DFT results

harmonic transition-state theory on r2SCAN+rVV10//rev-vdW-DF2 gives AlBrCl3(ads) → AlCl3(ads) + Br(ads) on Al-terminated γ-TiAl(110) (remark: the same calculation in rev-vdW-DF2 missed its lab check on barriers; the slab's lower magnetic state isn't used) a lg(k_fwd/s⁻¹) at 200 °C of 2.9, a lg(k_fwd/s⁻¹) at 300 °C of 4.6, a lg(k_fwd/s⁻¹) at 400 °C of 5.8 and a log10 of the site-normalized backward rate constant in s⁻¹ at unit coverages, 300 °C of 1.1. PW6B95-D3(BJ)//ωB97X-D3(BJ) gives the prereaction complex for the ligand exchange RhF6(g) + Al(CH3)2Cl(g) → RhClF5(g) + Al(CH3)2F(g) (on the quartet potential energy surface) (remark: not checked against measurements) a 298 K enthalpy referenced to the isolated reactants of -351.6 kJ mol⁻¹. PBEsol on rescaled r2SCAN geometries gives one hydrogen atom introduced into the amorphous Mo2C structure (without zero-point correction, top of the lowest-barrier long-range migration path in one cell, molybdenum neighbors at 1.78, 1.87 and 1.89 Å) (remark: not checked against measurements; for H in metallic glasses such barriers are mostly above the measured ones; a learned potential made the glass) a per-atom permeation barrier relative to gaseous H2 of 0.34 eV and an activation energy for diffusion of 0.56 eV. DFT (r2SCAN) predicts that a W atom (bonded to 1 O at 2.17 Å and 8 W at 2.66 to 3.34 Å; in the electrode's outer plane that the polarization points towards) in a stack of o-phase Hf0.5Zr0.5O2 with W(001) top and bottom electrodes (remark: one small model of the interface) has a W Bader charge (ground state) of -0.01 e. DD-PBE0 on HSE06 geometries predicts that Pt on Si's site in beta-Si3N4 (space group P63/m) (charge +1, spin 1/2, about Cs symmetry) has a total spin-up minus spin-down population of the N atoms of 0.57 electrons, a total spin-up minus spin-down population of the Pt atoms of 0.39 electrons and a total spin-up minus spin-down population of the Si atoms of 0.04 electrons. ωB97M-V//ωB97X-D3(BJ) predicts that the electron-impact fragmentation of TaHF3 gas into the cation TaHF2⁺ and the atomic anion F⁻ (remark: not checked against measurements) has a thermochemical threshold at 0 K of 10.81 eV. DFT (r2SCAN) predicts that a freestanding (111) thin film (t = 1.81 nm) of tantalum (space group Im-3m) (number of atomic layers N = 19) (remark: this method missed its lab check on elements' work functions; magnetic here, unlike the bulk, perhaps spuriously) has a work function of 3.88 eV. DFT (r2SCAN) predicts that Mn on Hf's site in monoclinic HfO2 (space group P21/c) (net spin 4 μB at charge -1 and 5 μB at charge -2) (remark: such values missed their lab check) has a photoluminescence linewidth at 0 K for recombination of a conduction-band electron with the defect in charge state -1 of 0.60 eV. rev-vdW-DF2//r2SCAN+rVV10 predicts that the reaction Ni* + Cl* + Hacac(g) → Ni(acac)* + HCl(g) at a top Ni atom (originally bonded to 5 Cl) on (10-14) NiCl2 (surface unit cell of 1.44 nm²) (remark: not checked against measurements) has a ΔE_rxn for the ligand-uptake step of 0.31 eV. DFT-PBEsol gives germanium-doped ZrO2 in the polar Pca2_1 phase, Ge on 6.25% of cation sites ((001) film with εxx = εyy = +1% in the film plane, one quasirandom Zr30Ge2O64 supercell, monodomain, index 1 for the long axis, index 3 for the polarization direction relative to fluorite) (remark: not checked against measurements) a stiffness matrix element C44 of 73 GPa, a stiffness matrix element C55 of 48 GPa and a stiffness matrix element C66 of 85 GPa. HSE06-D3(BJ)//r2SCAN+rVV10 predicts that the reaction In(C2H5)2* + F* → In vacancy + InF(C2H5)2(g) at a top In atom (originally bonded to 3 O and 3 F) on fluorinated bixbyite In2O3(111), with 3.4 F per nm² (1.78 nm² cell) (remark: not checked against measurements; a state may be metastable) has an energy required for desorption of the etch product of 2.53 eV. PBE0-D3(BJ)//ωB97X-D3(BJ) gives the gas-phase reaction MoOF4 + SiH(OSiH3)3 → MoH(OSi(OSiH3)3)F4 (second reactant: a molecular model of a hydride; surface modeled: silica) (remark: not checked against measurements) an enthalpy of the singlet transition state relative to the separated reactants at 298 K of 111.6 kJ mol⁻¹. scalar-relativistic LDA gives the Br–Tc pair (neutral atoms, isolated) (lowest electronic state obtained, classical binary collision, repulsive part of the potential only, energy in the centre-of-mass frame) (remark: not checked against measurements) a momentum transfer cross-section σmt at a collision energy of 100 eV of 4.55 Å², a momentum transfer cross-section σmt at a collision energy of 300 eV of 2.93 Å², a momentum transfer cross-section σmt at a collision energy of 1000 eV of 1.58 Å² and a momentum transfer cross-section σmt at a collision energy of 3000 eV of 0.833 Å². ωB97M-V/C-PCM//B3LYP-D4 gives the aqueous cleavage of the Si-O bond of Si(OPO(OH)2)(OSiH3)2-OSiH3 (a cluster model of SiO2) by H3PO4 (explicit solvation by 3 further H2O, 1 mol dm⁻³ etchant, by an associative mechanism) (remark: this method missed its lab check; in ωB97M-V/SMD it lies below a neighboring minimum, so is no barrier from that side) a free energy of TS1 (Si–O formation with H transfer) relative to the isolated reactants at 25 °C of 12.2 kJ mol⁻¹ and a relative free energy of the second transition structure (H transfer) at 25 °C, with the sum of the isolated reactants set to zero of 32.1 kJ mol⁻¹. DFT (r2SCAN) gives an O atom (neighbours Ga at 1.82 Å (which has 4 O), In at 2.03 Å (6 O), In at 2.16 Å (6 O)) in indium gallium oxide (amorphous, 1 In per 1 Ga) (quenched structure 4, no defects) (remark: not checked against measurements; a learned potential made the glass) an initial-state O 1s core-level shift (CLS) from the mean O binding energy in the defect-free film of -0.16 eV. DFT (r2SCAN) gives the nitrogen-on-oxygen substitutional defect in amorphous indium-gallium-zinc oxide (In:Ga:Zn molar ratio of 1:3:2) (on a threefold-coordinated O site with Ga (1.82, 1.83 Å) and Zn (1.99 Å) neighbors in the pristine host) (remark: a learned potential made the glass; not checked against measurements, and a related check on crystals missed; a single hole may be bound too weakly; one site in one model) a charge-state transition level (+1/0) under the CBM of 1.16 eV, a charge-state transition level (0/-1) under the CBM of 0.87 eV, a charge-state transition level (+1/0) referenced to the VBM of 0.55 eV and a charge-state transition level (0/-1) referenced to the VBM of 0.84 eV. PBEsol with a finer k-mesh on r2SCAN+rVV10 geometries predicts that a shorted capacitor of wurtzite Al0.67Sc0.33N (0001) between Ru-ended RuAl(001) electrodes (8 cation planes thick, ordered alloy with zigzag chains of the rarer cation, CsCl-type RuAl strained to fit the film, abrupt single-domain model) (remark: the same calculation in r2SCAN+rVV10 missed its lab check; the electrode is strained by up to 5.5%; includes any change in the interface's bonding) has a change in electron barrier height on polarisation reversal (pointing away from the electrode minus towards it) of 0.56 eV. DFT (r2SCAN) predicts that Zn migration by the interstitial mechanism in wurtzite AlN (space group P63mc) (path: the lowest for long-range travel within one plane, charge 0) (remark: a rival form or path lies close; not checked against measurements) has a lowest principal value of the elastic dipole difference, saddle point minus orientation-averaged ground state (positive = expansive) of -1.3 eV, a middle eigenvalue of ΔP = P_saddle − ⟨P_ground state⟩, with ⟨ ⟩ the average over orientations (positive for lattice expansion) of 1.4 eV and a ΔP_max, largest principal elastic dipole of the transition state after subtracting the orientation-averaged ground-state dipole (positive for dilatation of the crystal) of 5.0 eV. r2SCAN with HSE06 band edges predicts that a nitrogen interstitial defect in α-gallium oxide (space group R-3c) (at the chemical-potential limit giving the lowest formation energy, Δμ(N) = -1.03 eV (elemental reference)) (remark: a lower state may be missing; not checked against measurements) has a defect formation energy at mid-gap of 6.83 eV. DFT (LDA) predicts that HfO2 (polar orthorhombic, No. 29) doped with V on 3.12% of cation sites and N on 1.56% of anion sites (σ = 0, Hf31VO63N SQS (one configuration), homogeneous P reversal through P4_2/nmc) (remark: not checked against measurements; the tetragonal structure is distorted) has a transition-state energy for polarization switching, relative to the initial polar state of 82.9 meV per formula unit, a relative energy of the reversed state (initial state = 0, dopants not redistributed) of 3.4 meV per formula unit and a half of the polarisation reversal 2P_s along the c-axis of 55.5 μC/cm². harmonic transition-state theory on r2SCAN+rVV10//rev-vdW-DF2 gives the surface reaction SiBr3CH3_ads → SiBr3_ads + CH3_ads over W(110) (remark: the same calculation in rev-vdW-DF2 missed its lab check on barriers; the path may rise further; only an estimate, as no saddle converged; further bonds break past the saddle) a lg(k_fwd/s⁻¹) at 200 °C of 11.0, a lg(k_fwd/s⁻¹) at 300 °C of 11.2, a lg(k_fwd/s⁻¹) at 400 °C of 11.4, a log10 of the site-normalized backward rate constant in s⁻¹ at unit coverages, 300 °C of -5.3 and a reactive sticking coefficient at 300 °C (log10) of 0.0. rev-vdW-DF2 predicts that cleavage of fluorine from surface-bound CH3F, with CH3 and F both staying adsorbed, on Al3Ti(110) terminated by aluminum has a stretched C-F bond length in the TS geometry (bond breaking) of 1.88 Å, a rigid-slab imaginary frequency at the first-order saddle point, given as a positive number of 488 cm-1, a net Bader charge of the adsorbate at the transition state of -0.47 e and a ZPVE correction to the forward barrier height of -0.10 eV. r2SCAN+rVV10 gives the reaction OH* + aniline → NHPh* + H2O (surface group's replacement) on hydroxylated bixbyite Y2O3(111), with 3.1 bridging OH per nm² (1.94 nm² cell) (remark: the product isn't quite the equation's) a zero-point correction to ΔE_rxn, from the separated reactants to the separated products of -0.08 eV. DFT-PBEsol gives the band of the skeletal bend at Si bonded to C, two O and Si (mixed with the skeletal bend at CH2 bonded to two C; the lower in wavenumber of 2 such; one mode per cell) at the reacting site after the step Si-H* + Si(nPr)(OMe)3 → Si-Si(nPr)(OMe)2* + MeOH on Si(100)-(2×1):H with one H bonded to each Si of every dimer (1.2 nm² supercell) (remark: not checked against measurements; the product may have lower forms; less sure, as it couples to atoms that were held; rough, from few k-points) a per-cell infrared absorption intensity summed over x and y in the surface plane of 2.1 km/mol. DFT (r2SCAN) predicts that H_i at the Σ3(111)[1-10] STGB in bcc Mo (GB coverage: 1 H/(0.17 nm²), loading: tension along the GB normal, T: 0 K, lateral lattice: fixed, bicrystal: 30 sites, min. width: 4.5 Å, GB spacing: 14 Å) has a mean lateral stress (at the highest normal stress, tension positive) of 21.2 GPa and a shear stress on the boundary plane (at the highest normal stress) of 0.0 GPa. RPBE//rev-vdW-DF2 predicts that the reaction Ni(CH2CHCH2)(Cp)* → Ni(cyclo[CCHCHCHCH])(CH2CHCH2)* + H* on Al/Ni-terminated NiAl(110) precovered with 12.8 Al per nm² (0.94 nm² surface supercell) (remark: this method puts whole depositions too far uphill; the surface itself rearranges; an adsorbed state may be short-lived) has an energy of reaction with all species adsorbed separately of -0.62 eV. TASK gives a Si vacancy near the interface of SiO2 on the polar faces of 4H-SiC (1.3 Å into the 4H-SiC from interface 2, the C face, (000-1), of 4H-SiC against SiO2, at a site bonded to 4 C) (remark: one site in one model; the defect moves or rebonds away from this site; the same calculation in HSE06 missed its lab check) a thermodynamic transition level ε(+2/+1) relative to the 4H-SiC valence band maximum of 0.95 eV and a thermodynamic transition level ε(+1/-1) relative to the 4H-SiC valence band maximum of 2.32 eV. CCSD(T)//ωB97X-D3(BJ) predicts that the homogeneous gas-phase silylation step MoCl5 + SiHCl3 → Mo(SiCl3)Cl4 + HCl (remark: not checked against measurements) has a ΔrH(298 K) of 44.2 kJ mol⁻¹. transition-state theory on ωB97M-V//r2SCAN+rVV10 gives the reaction OH* + AcOH → OAc* + H2O (AcOH = acetic acid) on hydroxylated m-ZrO2(-111) with 4.5 bridging OH/nm² (surface cell area 1.33 nm², p = 10 Pa) (remark: r2SCAN+rVV10 missed its lab check on sticking probabilities; an upper limit; includes a rearrangement of the surface; no saddle was found; the product isn't quite the equation's) a lg(r_net / s⁻¹) per site, competing pathways excluded, T = 150 °C of 4.5, a lg(r_net / s⁻¹) per site, competing pathways excluded, T = 250 °C of 4.5, a lg(r_net / s⁻¹) per site, competing pathways excluded, T = 350 °C of 4.4 and a lg(r_net / s⁻¹) per site, competing pathways excluded, T = 450 °C of 4.4. harmonic transition-state theory on RPBE//rev-vdW-DF2 gives dissociation of adsorbed cyclo[CH(O)CHCHCHCH] into cyclo[CCHCH(O)CHCH]* and H* on Ir(211) a lg(k_fwd/s⁻¹) at 200 °C of 3.2, a lg(k_fwd/s⁻¹) at 300 °C of 4.9, a lg(k_fwd/s⁻¹) at 400 °C of 6.2 and a log10 of the site-normalized backward rate constant in s⁻¹ at unit coverages, 300 °C of 8.1. ωB97M-V//ωB97X-D3(BJ) predicts that the gas-phase dissociative electron attachment e⁻ + SiCpCl2 → SiCl2⁻ + Cp (remark: not checked against measurements) has a thermochemical threshold at 0 K of 0.03 eV. HSE06 on r2SCAN geometries predicts that an In atom (neighbours O at 2.08, 2.09, 2.17, 2.18 and 2.23 Å; nearest metal Ga at 2.96 Å; 4.73 Å from the defect) at an O vacancy holding one H (charge 0; as H on metal; the missing O was bonded to 3 In and 1 Ga; nearest metals In at 1.9 Å, Zn at 2.1 Å, In at 2.3 Å, Ga at 3.0 Å and Ga at 3.5 Å) in reduced-density amorphous InGaZnO4 (ρ = 5.53 g cm⁻³) (remark: not checked against measurements; a learned potential made the glass; this method's Ga and In couplings were 30 to 70% too small in two measured radicals; the isotropic part lacks core polarization; this form is never the stable one in HSE06) has a Fermi contact term for ¹¹⁵In of 126 MHz, a ¹¹⁵In hyperfine interaction along the principal axis of weakest coupling of 123 MHz, a middle eigenvalue of the In-115 hyperfine matrix (ordered by magnitude) of 124 MHz and a largest-magnitude principal value of the ¹¹⁵In hyperfine tensor of 130 MHz.